According to optB86b-vdW, Sb substituting for Nb in delta′-NbN (P63/mmc) (1 in 18) has an average DOS within approximately ±0.4 eV of the Fermi level of 0.252 states/eV per atom.